DFT results

crystal & system & theory & maximum retarding force on the recoiling SiCl fragment [eV/Å] & height gain of the SiCl at peak restoring force [Å] & ejection angle from the surface normal as the SiCl clears the surface [degrees] & translational kinetic energy of SiCl parallel to the surface at the moment of escape [eV] & KE_rot + KE_vib of SiCl as it clears the surface [eV] & slab KE as the SiCl fragment clears the surface [eV] \\
\hline
Si0.5Ge0.5(100)-(2×1), with one H on each dimer atom, then modified (H replaced by Cl: 3.3 per nm²) & recoil ejection of SiCl from the surface, kick along the outward normal to the group SiCl as a whole, which has 2 Si-Si and 1 Si-Ge bonds to the surface and whose Si lies 2.00 Å below the highest atom, 1.22 nm² cell at 0 K, one trajectory after a recoil of 9.558 eV & r2SCAN molecular dynamics & 4.48 & 1.09 & 26 & 0.24 & 0.33 & 0.80 \\